* YScIn2N4 (P4mm): HSE06 hybrid DFT a-axis lattice constant 3.326 Å, c lattice constant 9.228 Å, crystal density 6.824 g/cc, nearest-neighbor distance averaged over all atoms 2.258 Å
* Fe2Co (I4/mmm), at 8 GPa: HSE06 hybrid DFT calculated bandgap energy 0.00 eV
* RaAuOF (P4/nmm): r2SCAN meta-GGA E_form -1.88 eV/atom
* monoclinic CaAsH (No. 11): HSE06 hybrid DFT lowest optical-branch frequency at the BZ center (negative for an imaginary mode) 74.53 cm⁻¹